[PBEsol] Rh at the Σ3 (111)[1-10] symmetric tilt grain boundary in bcc Mo, one solute atom per 0.69 nm² (remark: the same calculation in r2SCAN missed its lab check): solute binding energy at the most stable site relative to a substitutional site in bulk Mo, negative if bound = -1.30 eV
[r²SCAN] Ni at the Mo(110)/TiN(111) coincidence interface with N-terminated TiN, substituting at the Mo site of greatest compression, areal density one solute per 0.98 nm², 14:13 cell matching, rotation angle 0.8°, TiN in-plane strains of 0.2% and -2.7% (remark: not checked against measurements; an idealized interface, with no sites tried inside the TiN): impurity segregation energy with respect to the substitutional position in bulk Mo (negative = attractive) = 0.38 eV
[r²SCAN] Pt impurity at the Mo(110)/bcc-Ta(110) coincidence-site-lattice interface, Γ = 1/0.63 atoms/nm², 9:8 interface supercell, twisted by 19.5°, Ta lattice strained 1.1% and 1.1% (remark: not checked against measurements; an idealized interface, with no sites tried inside the Ta; an atom of the conductor has entered the other material): solute binding energy at the most stable site relative to a substitutional site in bulk Mo, negative if bound = -1.46 eV
[r²SCAN] Ag impurity at the coincidence interface of (110)-oriented Mo and (0001)-oriented Ti, most strongly binding interstitial site, one solute atom every 1.05 nm², supercell of 15:14 surface cells, 0.4° in-plane rotation, 1.4% and -0.6% strain on the Ti side (remark: not checked against measurements; an idealized interface, with no sites tried inside the Ti; the partner has distorted; an atom of the other material was displaced): impurity segregation energy with respect to the substitutional position in bulk Mo (negative = attractive) = -1.89 eV
[r²SCAN] Cu at the coincidence interface of Mo(110) with Si-terminated 3C-SiC(111), one solute atom per 0.84 nm², matched at 6:5 surface cells, rotated by 19.5°, SiC strained by 2.3% and 0.2% (remark: not checked against measurements; an idealized interface, with no sites tried inside the SiC): solute binding energy at the most stable site relative to a substitutional site in bulk Mo, negative if bound = -0.48 eV
[PBEsol] La at the Mo/α-Al2O3 coincidence phase boundary, (110) plane of Mo against the Al-terminated (0001) plane of α-Al2O3, 1 solute per 0.77 nm², 11:4 surface unit cell match, twist angle 7.1°, Al2O3 strain 2.4% and -3.9% (remark: not checked against measurements; an idealized interface, with no sites tried inside the Al2O3; the cell's two interfaces act on each other across the thin layer; a lower, rearranged form isn't counted): solute binding energy at the most stable site relative to a substitutional site in bulk Mo, negative if bound = -3.25 eV
[r2SCAN+rVV10] F-doped Mo(110)/bilayer graphene coincidence interface, most stable interstitial site, one solute atom per 1.12 nm², matched at 16:22 surface cells, rotated by 6.2°, graphene strained by -0.1% and -2.6% (remark: not checked against measurements; an idealized interface, with no sites tried inside the graphene): impurity segregation energy with respect to the substitutional position in bulk Mo (negative = attractive) = -3.97 eV
[r²SCAN] Zn at the coincidence interface of Mo(110) with Ru(0001), substituting on the most open Mo site, one solute atom per 1.05 nm², matched at 15:16 surface cells, rotated by 24.7°, Ru strained by 3% and 0.9% (remark: not checked against measurements; an idealized interface, with no sites tried inside the Ru): impurity segregation energy with respect to the substitutional position in bulk Mo (negative = attractive) = -0.39 eV
[PBEsol] Ag at the coincidence interface of Mo(110) with N-terminated WC-type TaN(0001), one solute atom per 1.05 nm², matched at 15:14 surface cells, rotated by 0.4°, TaN strained by 1.4% and -0.7% (remark: not checked against measurements; an idealized interface, with no sites tried inside the TaN): solute binding energy at the most stable site relative to a substitutional site in bulk Mo, negative if bound = -0.48 eV